Simulation summary

rev-vdW-DF2 predicts that CCHC(C)CHCHCC adsorbed on Ru(0001) precovered with 3.9 CO per nm² (1.02 nm² cell) has a shortest bond from adsorbate C to surface Ru of 1.93 Å and a longest C-C bond length within the adsorbate of 1.47 Å.